{"compound": "CH2F2 adsorbed on Si0.5Ge0.5(100)-(2×1), with one H on each dimer atom", "system": "coverage 0.82 per nm², intact", "method": "HSE06-D3//r²SCAN+rVV10", "remark": "not checked against measurements; one random arrangement of the alloy", "adsorption energy, defined as E(adsorbate/surface) − E(surface) − E(free adsorbate) [eV]": -0.19}
{"compound": "initially clean W(110) with 7.1 Cl atoms added per nm²", "system": "recoil ejection of Cl from the surface, 0.85 nm² slab at 0 K, outermost Cl launched along the outward normal, 3 bonds to substrate W", "method": "r²SCAN molecular dynamics", "remark": "not checked against measurements", "estimated kinetic energy remaining in the outward motion of Cl once free of the surface, given a recoil of 5.921 eV [eV]": 1.81}
{"compound": "amorphous InGaZnO4", "system": "In atom (bonded to 5 O and 1 H; to 5 O without the defect; 2.02 Å from the defect) at interstitial H (charge -1; as H on metal; nearest metals In at 1.8 Å, In at 2.0 Å, Ga at 3.0 Å, Ga at 3.0 Å and In at 3.1 Å)", "method": "LAK on r²SCAN geometries", "remark": "such values missed their lab check, which had only other elements; a learned potential made the glass; usually not the lowest form at this charge; includes a lasting rearrangement of the glass", "¹¹⁵In NQCC (C_Q) [MHz]": -192}
{"compound": "gas-phase reaction Al(CH3CH(CH3)O)(C2H5)2 → Al(C2H5)2(CH3) + CH3CHO", "method": "RPBE//PBE0-D3(BJ)", "remark": "not checked against measurements", "reaction enthalpy at 298 K [kJ mol⁻¹]": 128.3}
{"compound": "otherwise H-covered Si0.25Ge0.75(001)-2×1", "system": "band of the antisymmetric deformation of GeH3 bonded to Si (4 modes per cell) at the reacting site after the step Ge2H6(g) → GeH3* + GeH3* (at the two atoms of one dimer (bare Si and bare Si)), 2.5 nm² cell", "method": "DFT-PBEsol", "remark": "the product may have lower forms", "intensity-weighted band centre (harmonic) [1/cm]": 842}
{"compound": "FeBr(CO)4(g) dissociating to FeBr(CO)3(g) and CO(g)", "method": "B2GP-PLYP-D3(BJ)//ωB97X-D3(BJ)", "remark": "not checked against measurements; a ground state's spin is unsure", "ΔE_diss(0 K) [eV]": 1.31}
{"compound": "gas-phase DEA reaction ZrOBr + e⁻ → ZrO + Br⁻", "method": "CCSD(T)//ωB97X-D3(BJ)", "remark": "not checked against measurements; some of this molecule's thresholds have a large triples correction; a ground state's spin is unsure", "thermochemical threshold Eth(0 K) [eV]": 0.81}
{"compound": "the gas-phase reaction SiFI3 → SiFI + I2", "method": "ωB97M-V//PBE0-D3(BJ)", "remark": "this method missed its lab check on main-group barriers; spin-contaminated", "activation enthalpy of an individual reaction step at 298 K [kJ mol⁻¹]": 311.8}
{"compound": "AlN", "space_group": "P63mc, no. 186", "system": "In_Al at an a-type edge threading dislocation, Burgers vector 1/3⟨11-20⟩, line along [0001], glide plane (1-100), core structure: 4 ring, one defect per 10.0 Å of line", "method": "HSE06 on r²SCAN geometries", "remark": "the same calculation in r2SCAN missed its lab check in Si; the clean core has a lower form, which was corrected for", "defect–dislocation interaction energy, attraction counted as positive, Fermi energy 0.5 eV above the valence band edge [eV]": 1.80, "defect–dislocation interaction energy, attraction counted as positive, Fermi energy 3.72 eV above the valence band edge [eV]": 1.80}
{"compound": "SiOCH model surface of methylated a-SiO2 (2.8 Si-CH3/nm², 1.4 OH/nm²)", "system": "reaction O-[C4H12NSi]* + Ru(acac)3 → O-Ru(acac)2* + [C4H12NSi]acac (Ru(acac)3 = tris(acetylacetonato)ruthenium) at a full inhibitor layer of bis(dimethylamino)dimethylsilane (bound by SiMe2(NMe2)2 + H* → SiC4H12N* + C2H7N; 0.7 per nm²), in-plane cell area 1.45 nm², pressure of the gas 10 Pa", "method": "transition-state theory on rev-vdW-DF2//r²SCAN+rVV10", "remark": "not checked against measurements; a higher saddle may lie on the way; crowded by its periodic images; one patch of a glass that a learned potential made; the slab may have a lower form; with estimated vibrations", "log10 of the net rate per site in s⁻¹ at 150 °C, ignoring competing reactions": -38.9, "log10 of the net rate per site in s⁻¹ at 250 °C, ignoring competing reactions": -32.4, "log10 of the net rate per site in s⁻¹ at 350 °C, ignoring competing reactions": -28.0}
{"compound": "amorphous mixed oxide of indium, gallium and zinc in the atomic proportions 2:1:2", "system": "In atom (bonded to 5 O; to 6 O without the defect; 2.35 Å from the defect) at an O vacancy holding one H (charge +1; as H on metal; the missing O was bonded to 2 In and 2 Zn; nearest metals In at 2.1 Å, In at 2.3 Å, Zn at 2.5 Å, Zn at 3.1 Å and In at 3.7 Å)", "method": "DFT (r2SCAN)", "remark": "not checked against measurements; a learned potential made the glass; without the cell's charged background, about 0.2 eV higher per unit of positive charge; with the core hole its sign may differ", "initial-state contribution to the In 1s binding energy shift from the average over In atoms in the defect-free film [eV]": 0.07, "initial-state In 1s core-level binding energy shift relative to the same atom in the defect-free structure [eV]": 0.23}
{"compound": "generalized stacking fault at half of the 1/6[11-2] displacement on (111) in a random fcc Al0.833Zn0.167 alloy", "system": "no solute enrichment or depletion", "method": "RPBE on r²SCAN geometries", "remark": "not checked against measurements", "GSFE [mJ/m²]": 139}
{"compound": "SiI2CH3 adsorbed on the Si-terminated (10-11) surface of hexagonal MoSi2", "method": "optB88-vdW//rev-vdW-DF2", "remark": "the same calculation in rev-vdW-DF2 missed its lab check; the surface itself rearranges", "formation energy w.r.t. CH4(g) + SiH4(g) + HI(g) + H2(g) [eV]": -2.47}
{"compound": "HF adsorbed on clean Si(100)-p(2×2) with tilted dimers, 6.8 molecules nm⁻²", "system": "periodic surface cell, 1.18 nm² in area", "method": "r²SCAN+rVV10", "remark": "a rebuilt layer, which a real surface needn't reach; from a provisional projection", "average F–Si ICOHP of added F bonded to 1 Si [eV]": -8.62, "ICOBI-derived mean bond order of F–Si bonds formed by added F having 1 Si in the first coordination shell": 0.68}
{"compound": "free-standing HfO2 slab (parent phase: monoclinic P21/c, orientation: (110), cation layers: 8)", "system": "2 H2O adsorbed on each surface per 38 Å² cell", "method": "r²SCAN+rVV10", "remark": "not checked against measurements", "⟨dM–H2O⟩ for 1-coordinate surface H2O [Å]": 2.23, "⟨q_Bader⟩ of μ_1-H2O at the surface [e]": 0.02}
{"compound": "gas-phase reaction Mo(CO)5(CNMe) → Mo(CO)5 + CNMe", "system": "CNMe: methyl isocyanide", "method": "CCSD(T)//PBE0-D3(BJ)", "enthalpy of bond dissociation at 298 K [kJ mol⁻¹]": 180.9}
{"compound": "rutile SnO2", "space_group": "P42/mnm", "system": "Zr on Sn's site, charge 0, atom: O with 2 Sn at 2.05 to 2.07 Å and 1 Zr at 2.09 Å, 2.1 Å from the defect", "method": "DFT (r2SCAN)", "net Bader charge on O in the ground state [e]": -1.31, "change in O Bader charge relative to the perfect crystal [e]": -0.02}
{"compound": "pair of neutral P and Zn atoms in vacuum", "system": "lowest electronic state obtained, classical binary collision, repulsive part of the potential only, energy in the centre-of-mass frame", "method": "scalar-relativistic LDA", "remark": "not checked against measurements", "σm at 100 eV [Å²]": 2.99, "σm at 300 eV [Å²]": 1.78, "σm at 1000 eV [Å²]": 0.927, "σm at 3000 eV [Å²]": 0.434}
{"compound": "the aqueous equilibrium [Ni(H2O)6]²⁺ + C2H4N4 ⇌ [Ni(C2H4N4)(H2O)5]²⁺ + H2O", "system": "ligand, in any protonation state: 3-amino-1,2,4-triazole", "method": "LC-ωPBE-D3(BJ)/SMD//B3LYP-D4 with no outer waters", "remark": "the same calculation in ωB97M-V/SMD missed its lab check; the method's mean absolute error on like measurements is 8.8 log units", "lg K for complex formation at 25 °C": 5.0}
{"compound": "gas-phase dissociative ionization e⁻ + TiCpCl2 → TiCpCl⁺ + Cl + 2 e⁻", "method": "CCSD(T)//ωB97X-D3(BJ)", "remark": "not checked against measurements", "thermochemical threshold Eth(0 K) [eV]": 11.33}
{"compound": "β-Si3N4", "system": "Al–O complex (Al_{Si}–O_{i}), charge 0, spin 1/2, about C1 symmetry, nucleus: Si with 4 N at 1.70 to 1.78 Å, 2.43 Å from the atom with the most spin", "method": "r²SCAN on HSE06 geometries", "remark": "the isotropic part lacks core polarization", "²⁹Si a_iso [MHz]": 2.98, "²⁹Si dipolar hyperfine coupling T (A∥ = a_iso + 2T) [MHz]": -0.56}
{"compound": "gas-phase reaction AlH2F → AlH + HF", "method": "transition-state theory on r²SCAN-D4//PBE0-D3(BJ) with Lindemann falloff", "remark": "the same calculation in ωB97M-V missed its lab check on main-group rates; the saddle lies below the separated products", "log10 of the first-order rate constant in s⁻¹ at 300 °C under 100 Pa of N2": -17.4}
{"compound": "Ru", "space_group": "P63/mmc", "system": "jump of one solute Ge atom into a neighboring Ru vacancy, 2.7 Å jump with fractional vector 1, 1, 0", "method": "r²SCAN + a wind-force scattering model", "remark": "this method missed its lab check; its sign is often wrong in transition metals", "wind effective valence times resistivity, K, with the current parallel to the atomic jump (negative sign for a wind force along the electron flow) [μΩ-cm]": 86}
{"compound": "rutile GeO2", "space_group": "P42/mnm", "system": "vacancy of O next to a vacancy of O, in its lowest form at each charge", "method": "hybrid DFT (HSE06)", "remark": "not checked against measurements", "V_rel (q = 0) [Å^3]": 2.6, "strain derivative of the formation energy in charge state 0 under tensile biaxial strain in the (001) plane [meV/%]": -121, "dE_f/dε (uniaxial stress ∥ [100], tensile ε > 0, q = 0) [meV/%]": -33}